Computed values

HSE06 predicts that Y2AuAg3 [P4mm] has an electronic DOS in a window of about ±0.2 eV centered on the Fermi energy of 0.267 states/eV per atom.
r2SCAN gives Ni4Co3Hf2 [C2/m, No. 12] an electronic DOS in a window of about ±0.2 eV centered on the Fermi energy of 0.716 states/eV per atom, a spin polarization ratio near the Fermi energy of -29.00 % and a largest local spin magnetic moment μ_spin of 1.578 Bohr magnetons.
PBEsol predicts that PdAgSb4 [P4/mmm] has an electronic DOS in a window of about ±0.2 eV centered on the Fermi energy of 0.383 states/eV per atom.
PBEsol gives ZrNi2P2 [I4/mmm] an electronic DOS in a window of about ±0.2 eV centered on the Fermi energy of 0.375 states/eV per atom.
rSCAN predicts that Sr2Pd4As3Pb [P-4m2] has an electronic DOS in a window of about ±0.2 eV centered on the Fermi energy of 0.545 states/eV per atom.
MS-PBEl gives GePb8C [R3m, No. 160] an electronic DOS in a window of about ±0.2 eV centered on the Fermi energy of 0.338 states/eV per atom.
LAK predicts that Pb2Ge3 [R3m, No. 160] has an electronic DOS in a window of about ±0.2 eV centered on the Fermi energy of 0.116 states/eV per atom.
r2SCAN gives Cd2La2Ge [Cmcm, No. 63] (under uniaxial strain of -0.75% in the [100] direction) an electronic DOS in a window of about ±0.2 eV centered on the Fermi energy of 0.813 states/eV per atom.